the gas-phase reaction GeCl4(NH3) → GeCl4 + NH3 by PBE0-D3(BJ) (remark: not checked against measurements) → bond dissociation enthalpy at 298 K 18.0 kJ mol⁻¹, ΔS_rxn at 298 K and 1 bar 137 J/(mol K)